DFT results

## CuS₄O₁₃ (P1̄), scheme: MBD-FI, parts: layers
HSE06 without dispersion (on r2SCAN+U+rVV10's structures) results
exfoliation energy per unit area from dispersion-uncorrected HSE06: -2.1 meV/Å²

## CdI2-type MnI₂, scheme: MBD-FI, parts: layers
HSE06 without dispersion (on r2SCAN+rVV10's structures) results
exfoliation energy per unit area from dispersion-uncorrected HSE06: -1.3 meV/Å²

## Bi₂TeS₂ (P321), scheme: MBD-FI, parts: layers
the tool for HSE06 with many-body dispersion results
exfoliation energy per unit area from dispersion-uncorrected HSE06: -1.7 meV/Å²

## Hf₂GeTe₂ (P3̄c1), scheme: MBD-FI, parts: layers
HSE06 without dispersion (on r2SCAN+D4's structures) results
exfoliation energy per unit area from dispersion-uncorrected HSE06: 0.5 meV/Å²

## Co₂Al₃Te₈ (P3̄m1), scheme: MBD-FI, parts: layers
HSE06 without dispersion (on r2SCAN+rVV10's structures) results
exfoliation energy per unit area from dispersion-uncorrected HSE06: 0.8 meV/Å²

## As₂Te₃ (P3̄1c), scheme: MBD, parts: layers
HSE06 without dispersion (on r2SCAN+rVV10's structures) results
exfoliation energy per unit area from dispersion-uncorrected HSE06: 0.0 meV/Å²

## CdF₂·2H₂O (I4̄m2), scheme: MBD-FI, parts: layers
HSE06 without dispersion (on r2SCAN+rVV10's structures) results
exfoliation energy per unit area from dispersion-uncorrected HSE06: 74.6 meV/Å²

## TaS₃ (P2₁/m), scheme: MBD-FI, parts: layers
HSE06 without dispersion (on r2SCAN+rVV10's structures) results
exfoliation energy per unit area from dispersion-uncorrected HSE06: -1.7 meV/Å²

## ZrPo₂ (P3̄m1), scheme: MBD-FI, parts: layers
HSE06 without dispersion (on r2SCAN+D4's structures) results
exfoliation energy per unit area from dispersion-uncorrected HSE06: 2.5 meV/Å²

## 3R-NbS₂, scheme: MBD-FI, parts: layers
the tool for HSE06 with many-body dispersion results
exfoliation energy per unit area from dispersion-uncorrected HSE06: -4.1 meV/Å²

## CoTeO₃ (R3̄), scheme: MBD-FI, parts: layers
HSE06 without dispersion (on r2SCAN+U+rVV10's structures) results
exfoliation energy per unit area from dispersion-uncorrected HSE06: -3.8 meV/Å²

## Nb₃Si₂S₆F₆ (Cm), scheme: MBD-FI, parts: layers
the tool for HSE06 with many-body dispersion results
exfoliation energy per unit area from dispersion-uncorrected HSE06: -1.0 meV/Å²

## SiPSe (C2), scheme: MBD, parts: layers
HSE06 without dispersion (on r2SCAN+rVV10's structures) results
exfoliation energy per unit area from dispersion-uncorrected HSE06: -1.2 meV/Å²

## Sn₂O₃ (R3̄), scheme: MBD-FI, parts: layers
HSE06 without dispersion (on r2SCAN+rVV10's structures) results
exfoliation energy per unit area from dispersion-uncorrected HSE06: -1.3 meV/Å²

## HfSiTe (P4/nmm), scheme: MBD-FI, parts: layers
HSE06 without dispersion (on r2SCAN+D4's structures) results
exfoliation energy per unit area from dispersion-uncorrected HSE06: 2.4 meV/Å²

## beta-GaS (P63/mmc), scheme: MBD-FI, parts: layers
HSE06 without dispersion (on r2SCAN+rVV10's structures) results
exfoliation energy per unit area from dispersion-uncorrected HSE06: -2.3 meV/Å²

## Sn₂TeSe (Pmc2₁), scheme: MBD-FI, parts: layers
HSE06 without dispersion (on r2SCAN+rVV10's structures) results
exfoliation energy per unit area from dispersion-uncorrected HSE06: 10.9 meV/Å²

## SnSb₂O₆(OH)₂ (C2/m), scheme: MBD-FI, parts: layers
HSE06 without dispersion (on r2SCAN+rVV10's structures) results
exfoliation energy per unit area from dispersion-uncorrected HSE06: 32.1 meV/Å²

## PdPt₂RhSe₄I₂F₂ (P1), scheme: MBD-FI, parts: layers
the tool for HSE06 with many-body dispersion results
exfoliation energy per unit area from dispersion-uncorrected HSE06: -2.6 meV/Å²

## WSi₂N₄ (R3m), scheme: MBD-FI, parts: layers
HSE06 without dispersion (on r2SCAN+rVV10's structures) results
exfoliation energy per unit area from dispersion-uncorrected HSE06: -4.1 meV/Å²

## NbPdTe₅ (Cmcm), scheme: MBD-FI, parts: layers
HSE06 without dispersion (on r2SCAN+rVV10's structures) results
exfoliation energy per unit area from dispersion-uncorrected HSE06: 3.7 meV/Å²